Simulation summary

1. pristine amorphous Al2O3, reaction Ru(EtCp)2 → Ru(EtCp)* + EtCp* (Ru(EtCp)2 = bis(ethylcyclopentadienyl)ruthenium) at a full inhibitor layer of aniline (bound by aniline → C6H6N* + H*; 2.7 per nm²), less one molecule per cell,, A = 1.11 nm², P = 10 Pa: transition-state theory on r2SCAN+rVV10 (remark: not checked against measurements; an unconfirmed saddle; crowded by its periodic images; one patch of a glass that a learned potential made; the product can fall back, so it assumes a further step that takes 1 s; with estimated vibrations) log10(net TOF / s⁻¹) at 150 °C, without competing reactions -44.3, log10(net TOF / s⁻¹) at 250 °C, without competing reactions -38.2, log10(net TOF / s⁻¹) at 350 °C, without competing reactions -34.3
2. Si(100)-(2×1), with one NH2 and one H on each dimer, and every NH2 on the same side of the row, reaction Ru(dmbd)(CO)3 → Ru(dmbd)(CO)2* + CO (Ru(dmbd)(CO)3 = tricarbonyl(2,3-dimethylbutadiene)ruthenium), 1.18 nm² cell, gas at 10 Pa: transition-state theory on r2SCAN+rVV10 (remark: this method missed its lab check on sticking probabilities) log10(net TOF / s⁻¹) at 150 °C, without competing reactions -13.8, log10(net TOF / s⁻¹) at 250 °C, without competing reactions -11.4, log10(net TOF / s⁻¹) at 350 °C, without competing reactions -9.7, log10(net TOF / s⁻¹) at 450 °C, without competing reactions -8.4
3. amorphous SiO2 with 4.1 OH per nm², reaction O-H* + Ru(tmm)(CO)3 → O-Ru(CO)3(tmm·H)* (Ru(tmm)(CO)3 = tricarbonyl(trimethylenemethane)ruthenium) at a full inhibitor layer of benzoic acid (bound by PhCOOH + OH* → C7H5O2* + H2O; 3.4 per nm²), less one molecule per cell,, 1.45 nm² cell, gas at 10 Pa: transition-state theory on optB88-vdW//r2SCAN+rVV10 (remark: not checked against measurements; one patch of a glass that a learned potential made; the product can fall back, so it assumes a further step that takes 1 s; the slab has a lower form; with estimated vibrations) log10(net TOF / s⁻¹) at 150 °C, without competing reactions -18.7, log10(net TOF / s⁻¹) at 250 °C, without competing reactions -17.9, log10(net TOF / s⁻¹) at 350 °C, without competing reactions -17.3
4. amorphous HfO2 with 6.7 OH/nm², reaction O-H* + HfCp(OMe)3 → O-Hf(OMe)3* + CpH (HfCp(OMe)3 = (cyclopentadienyl)trimethoxohafnium) at a full inhibitor layer of (dimethylamino)trimethylsilane (bound by SiMe3(NMe2) + H* → SiC3H9* + C2H7N; 2.5 per nm²), less one molecule per cell,, A = 1.19 nm², P = 10 Pa: transition-state theory on optB88-vdW//r2SCAN+rVV10 (remark: not checked against measurements; one patch of a glass that a learned potential made; with estimated vibrations) log10(net TOF / s⁻¹) at 150 °C, without competing reactions 1.9, log10(net TOF / s⁻¹) at 250 °C, without competing reactions 0.4, log10(net TOF / s⁻¹) at 350 °C, without competing reactions -0.8
5. amorphous Ta2O5 with 4.7 OH per nm², reaction O-H* + MoCp2H2 → O-MoH2(C5H5)* + CpH (MoCp2H2 = bis(cyclopentadienyl)dihydridomolybdenum), 1.27 nm² cell, gas at 10 Pa: transition-state theory on r2SCAN+rVV10 (remark: this method missed its lab check on sticking probabilities; one patch of a glass that a learned potential made; the slab has a lower form; with estimated vibrations) log10(net TOF / s⁻¹) at 150 °C, without competing reactions -10.8, log10(net TOF / s⁻¹) at 250 °C, without competing reactions -8.1, log10(net TOF / s⁻¹) at 350 °C, without competing reactions -6.9, log10(net TOF / s⁻¹) at 450 °C, without competing reactions -6.0
6. bare (100) face of TiN, reaction RuCpEt(CO)2 → Ru(C5H5)Et(CO)* + CO* (RuCpEt(CO)2 = dicarbonyl(cyclopentadienyl)(ethyl)ruthenium) at a full inhibitor layer of aniline (bound by aniline → C6H6N* + ½ H2; 4.5 per nm²), less one molecule per cell,, A = 1.78 nm², P = 10 Pa: transition-state theory on optB88-vdW//r2SCAN+rVV10 (remark: not checked against measurements; from a constrained structure, not a true saddle; the product can fall back, so it assumes a further step that takes 1 s; with estimated vibrations) log10(net TOF / s⁻¹) at 150 °C, without competing reactions -23.5, log10(net TOF / s⁻¹) at 250 °C, without competing reactions -22.2, log10(net TOF / s⁻¹) at 350 °C, without competing reactions -21.2
7. clean Ru(0001) surface, reaction Ru(EtCp)2 → C14H17Ru* + H* (by C-H scission; Ru(EtCp)2 = bis(ethylcyclopentadienyl)ruthenium) at a full inhibitor layer of benzoic acid (bound by PhCOOH → C7H5O2* + ½ H2; 1.9 per nm²), A = 1.57 nm², P = 10 Pa: transition-state theory on r2SCAN+rVV10 (remark: not checked against measurements; assumes that the H is carried off; the inhibitors move aside, over an unknown barrier; with estimated vibrations) log10(net TOF / s⁻¹) at 150 °C, without competing reactions -6.8, log10(net TOF / s⁻¹) at 250 °C, without competing reactions -5.8, log10(net TOF / s⁻¹) at 350 °C, without competing reactions -5.1
8. clean W(110) surface, reaction [C4H9S]* + Hf(NEtMe)4 → NEtMe* + [C4H9S]Hf(NEtMe)3 (Hf(NEtMe)4 = tetrakis(ethylmethylamido)hafnium) at a full inhibitor layer of butanethiol (bound by BuSH → C4H9S* + ½ H2; 6.1 per nm²), less one molecule per cell,, A = 1.48 nm², P = 10 Pa: transition-state theory on r2SCAN+rVV10 (remark: not checked against measurements; from a constrained structure, not a true saddle; the final products' energy is unknown; the reference layer relaxed to a lower form; with estimated vibrations) log10(net TOF / s⁻¹) at 150 °C, without competing reactions -88.7, log10(net TOF / s⁻¹) at 250 °C, without competing reactions -73.1, log10(net TOF / s⁻¹) at 350 °C, without competing reactions -62.5
9. clean Cu(111) surface, reaction [C2H3O2]* + HfCp2Me2 → Me* + [C2H3O2]Hf(C5H5)2Me* (HfCp2Me2 = bis(cyclopentadienyl)dimethylhafnium) at a full inhibitor layer of acetic acid (bound by AcOH → C2H3O2* + ½ H2; 6.7 per nm²), A = 1.48 nm², P = 10 Pa: transition-state theory on rev-vdW-DF2//r2SCAN+rVV10 (remark: not checked against measurements; a product has no bond to the surface, and might desorb; with estimated vibrations) log10(net TOF / s⁻¹) at 150 °C, without competing reactions -21.7, log10(net TOF / s⁻¹) at 250 °C, without competing reactions -17.9, log10(net TOF / s⁻¹) at 350 °C, without competing reactions -15.3
10. amorphous MoO3, OH coverage 4.1 nm⁻² (native MoOx model), reaction Ru(EtCp)2 → C14H17Ru* + H* (by C-H scission; Ru(EtCp)2 = bis(ethylcyclopentadienyl)ruthenium) at a full inhibitor layer of butylphosphonic acid (bound by BuPO3H2 + OH* → PC4H10O3* + H2O; 3.4 per nm²), A = 1.46 nm², P = 10 Pa: transition-state theory on optB88-vdW//r2SCAN+rVV10 (remark: not checked against measurements; a structure isn't fully relaxed; from a constrained structure, not a true saddle; one patch of a glass that a learned potential made; the product can fall back, so it assumes a further step that takes 1 s; with estimated vibrations) log10(net TOF / s⁻¹) at 150 °C, without competing reactions -20.0, log10(net TOF / s⁻¹) at 250 °C, without competing reactions -16.3, log10(net TOF / s⁻¹) at 350 °C, without competing reactions -14.6
11. (0001) surface of β-Si3N4 bearing 6.0 Si-H bonds and 6.0 NH groups per square nanometer, reaction Ru(dmbd)(CO)3 → Ru(dmbd)(CO)2* + CO (Ru(dmbd)(CO)3 = tricarbonyl(2,3-dimethylbutadiene)ruthenium), A = 1.50 nm², P = 10 Pa: transition-state theory on r2SCAN+rVV10 (remark: this method missed its lab check on sticking probabilities) log10(net TOF / s⁻¹) at 150 °C, without competing reactions -21.1, log10(net TOF / s⁻¹) at 250 °C, without competing reactions -17.1, log10(net TOF / s⁻¹) at 350 °C, without competing reactions -14.3, log10(net TOF / s⁻¹) at 450 °C, without competing reactions -12.3
12. hydroxyl-covered wurtzite ZnO(0001) (bridging OH coverage 5.6 nm⁻²), reaction MoCl5 → MoCl4* + Cl* at a full inhibitor layer of aniline (bound by aniline + OH* → C6H6N* + H2O; 4.9 per nm²), A = 1.44 nm², P = 10 Pa: transition-state theory on HSE06-D3(BJ)//r2SCAN+rVV10 (remark: not checked against measurements; a structure isn't fully relaxed; from a constrained structure, not a true saddle; the adsorbed precursor is ionized, so this holds only at about one per cell; the final products' energy is unknown; the polar slab has an unscreened field; with estimated vibrations) log10(net TOF / s⁻¹) at 250 °C, without competing reactions -63.4, log10(net TOF / s⁻¹) at 400 °C, without competing reactions -49.4, log10(net TOF / s⁻¹) at 550 °C, without competing reactions -40.5
13. Si0.5Ge0.5(100) with Si-OH and Ge-H on every dimer, zigzagging between the two sides of the row, reaction O-[C3H9Si]* + HfCl4 → O-HfCl3* + [C3H9Si]Cl at a full inhibitor layer of (dimethylamino)trimethylsilane (bound by SiMe3(NMe2) + H* → SiC3H9* + C2H7N; 3.3 per nm²), less one molecule per cell,, A = 1.22 nm², P = 10 Pa: transition-state theory on ωB97M-V//r2SCAN+rVV10 (remark: not checked against measurements; one random arrangement of the alloy; with estimated vibrations) log10(net TOF / s⁻¹) at 150 °C, without competing reactions -14.6, log10(net TOF / s⁻¹) at 250 °C, without competing reactions -10.3, log10(net TOF / s⁻¹) at 350 °C, without competing reactions -8.7